DFT results

Task: estimate the r2SCAN+rVV10 result for Tl6MnNbS8 (P-43m, #215).
Answer: mean Bader basin volume (Tl) 28.8 Å³, mean Bader basin volume (Mn) 10.4 Å³, mean Bader basin volume (Nb) 14.3 Å³ and mean Bader basin volume (S) 29.3 Å³